formula & symmetry & method & bulk modulus [GPa] & expt. \\
\hline
CdIn2Se2Te2 & C2 & SevenNet-l3i5 (machine-learned potential) & 22 & - \\
rhombohedral K6 Nb1 P1 Se8 & R3 & PET-MAD-S 1.6 (machine-learned potential) & 17 & - \\
tetragonal ordered In₀.₅Al₀.₅Sb & P4̄m2 & PET-MAD-S 1.6 (machine-learned potential) & 46 & - \\
rhombohedral La2 O6 Pb1 Sn1 & R3̄ & PBE & 85 & - \\
HfSiO4 & Cmmm & LDA & 272 & - \\
In4TeSe2S & P3m1 & SevenNet-l3i5+D3(BJ) (machine-learned potential) & 26 & - \\
monoclinic Cu1 Fe2 Ni1 & Cm & EAM (force field) & 135 & - \\
Cd2Sn2S3Se & Pm & MACE-MPA-0 (machine-learned potential) & 60 & - \\
orthorhombic Al3 As2 Sb1 & Imm2 & PET-MAD-S 1.6+D3(BJ) (machine-learned potential) & 62 & - \\
orthorhombic Sn1 Te1 & Pnma & rVV10 & 24 & Sn1 Te1 (NaCl type, Fm-3m): bulk modulus = 42 GPa (mean cation polyhedral modulus, equals crystal's by symmetry) \\
tetragonal ordered InP₀.₅As₀.₅ & P4̄m2 & GFN1-xTB (tight binding) & 60 & - \\
tetragonal Co2 Cu1 Mn1 Ni2 Pt2 & P4/mmm & MACE-MPA-0 (machine-learned potential) & 183 & - \\